Computed values

With HSE06, we obtain for MgSc2Ir (P4/mmm) a formation energy of -0.67 eV per atom.
With HSE06, we obtain for Rb2MgGeTe4 (I-42m, #121) ((100) in-plane biaxial strain of +1.6%) a computed smallest direct gap of 1.749 eV.
Calculations on ordered Hf0.5Ti0.5SeTe (P3m1, #156) (+2% (0001) biaxial strain, out-of-plane dimension fixed) with r2SCAN+rVV10 yield a mean distance to the nearest neighbour of 2.698 Å, a shortest distance from Te to its first shell of neighbours of 2.828 Å and a longest distance from Te to its first shell of neighbours of 2.883 Å.
Calculations on YIr2Sn (I4/mmm, #139) with optB88-vdW yield a formation energy of -0.45 eV per atom.
With BLYP, we obtain for LiO (lithium peroxide) (P42/mnm, #136) (uniaxially strained by -0.8% along [100]) an energy relative to the unstrained cell of 0.056 meV/atom and a uniaxial stress, positive in tension of -0.112 GPa.
Calculations on RbLaHgBr6 (P312) (at 1 GPa) with r2SCAN (remark: without LO-TO splitting) yield a highest zone-center phonon frequency of 169 cm⁻¹.
With GFN1-xTB (tight binding), we obtain for rock-salt titanium carbide (uniaxially strained by +1.5% along [001]) a lowest optical phonon at the zone centre (negative if imaginary) of 334.6 cm⁻¹.
Calculations on ordered CoAsSe0.25S0.75 (R3, #146) with HSE06 yield a density of 6.750 g/cm³, a mean distance to the nearest neighbour of 2.295 Å, a lattice constant a of 7.922 Å, a lattice constant c of 9.650 Å and a mean distance from As to its 4 nearest neighbours of 2.340 Å.
With r2SCAN+rVV10, we obtain for molybdenum trioxide-II (P21/m, #11) (uniaxially strained by +0.75% along [001]) a lowest optical phonon at the zone centre (negative if imaginary) of 97.80 cm⁻¹.
Calculations on SnTi2O (Cmmm, #65) with HSE06 yield a volume of 15.5 Å³ per atom.
Calculations on Cs2PoBr5Cl (I4mm, #107) with LDA yield a mean electron effective mass of 0.46 electron masses.
Calculations on ordered Al0.25In0.5Ga0.25Te0.5Se0.25S0.25 (Cm, #8) with HISS (remark: doubtful: it includes the strain energy of another functional's geometry) yield an energy of mixing from In3GaTe2SeS and Al3GaTe2SeS in the Cm structure of 1.350 meV/atom.